Calculated properties

At the r2SCAN+rVV10 level, a free-standing (100) slab of polar orthorhombic (Pca21) HfO2 with 6 cation layers (1×2 surface supercell, polar axis c, bare, 1 Zr on the Hf sublattice per 51 Å² cell, dopants in the outermost cation layer) (remark: not checked against measurements; the k-mesh can miss a band edge) shows an ionisation energy at the face closer to the dopants of 7.62 eV, an ionization energy I of the face farther from the dopants of 7.67 eV, a surface electron affinity on the side of the slab closer to the dopants of 3.42 eV, an EA (far face) of 3.47 eV and a calculated Eg (counting any surface states) of 4.20 eV.